PBEsol gives Ta3Cr2Mn [Cmmm] an enthalpy of formation of -0.11 eV atom⁻¹. MS-PBEl predicts that Y4P2TeSe [C2/m] (remark: doubtful: it includes the strain energy of another functional's geometry) has an enthalpy of formation of -1.75 eV atom⁻¹. N12 gives PdAg8 [I4/mmm] an enthalpy of formation of -0.04 eV atom⁻¹. BLYP gives HfAu5 [C2/m] (remark: doubtful: it includes the strain energy of another functional's geometry) an enthalpy of formation of -0.23 eV atom⁻¹. PBEsol predicts that Ca3Zn11 [Immm] has an enthalpy of formation of -0.24 eV atom⁻¹. TM predicts that a sheet of Ta2Cr2O11 [R-3m] (1 layer) (remark: doubtful: it includes the strain energy of another functional's geometry) has an enthalpy of formation of -2.10 eV atom⁻¹. r²SCAN gives La5AgPb3 [P63/mcm] an enthalpy of formation of -0.69 eV atom⁻¹. r²SCAN predicts that In7N2PAs4 [Imm2] has an enthalpy of formation of -0.16 eV atom⁻¹. r2SCAN-L gives BaMgAuAg [R3m] (remark: doubtful: it includes the strain energy of another functional's geometry) an enthalpy of formation of -0.47 eV atom⁻¹. TPSS predicts that Sr2TaNbN2O4 [I4] (remark: doubtful: the pseudopotential, basis or grid may have caused an error) has an enthalpy of formation of -2.31 eV atom⁻¹. r²SCAN gives LaHfGe3 [P63/mmc] an enthalpy of formation of -0.76 eV atom⁻¹. r²SCAN gives Be2HgZnS4 [Cm] an enthalpy of formation of -0.82 eV atom⁻¹.